Simulation summary

crystal & space group & theory & result \\
\hline
CaMgRh4 & F-43m & r²SCAN & stiffness coefficient c11 197 GPa; stiffness coefficient c12 126 GPa; stiffness coefficient c44 68.3 GPa \\
tetragonal Rb2ZrBr2Cl4 & #139 & r²SCAN+rVV10 shifted to the HSE06 gap & direct absorption edge (α = 1 μm⁻¹) 4.42 eV; computed blueshift of the absorption onset from the bandgap 0.17 eV; direct absorption edge (α = 10 μm⁻¹) 4.59 eV; absorption coefficient at 589 nm from direct transitions 0.00 per μm; ideal solar cell efficiency for a 0.5 μm thick absorber with direct absorption only 0.0 % \\